Calculations on rhombohedral YSc3InN5 in R3m with GGA-PBEsol yield an orientationally averaged effective hole mass (harmonic average) of 0.397 m_0.